DFT results

[r²SCAN ΔSCF on r²SCAN+rVV10 geometries] hydroxylated α-cristobalite SiO2(101) (single silanols, 4.9 OH/nm²), Sb atom (in C6H18ClGaSbSi2; bonded to Ga and 2 Si) of the adsorbed product of the step O-GaCl2* + Sb(SiMe3)3 → O-GaCl(Sb(SiMe3)2)* + SiMe3Cl (earlier: GaCl3 monomer binds at O-H and loses Cl as HCl), adsorbate coverage of 0.61 per nm² (remark: its lab check passed, but had no case like this; its calibration, in a metal, may not carry over; the product may have lower forms; less sure, as electrons probably drifted into a level that the hole pulls down): Sb 3d5/2 BE (vs. E_vac of the adsorbate-free surface, one-point calibration to experiment) = 533.36 eV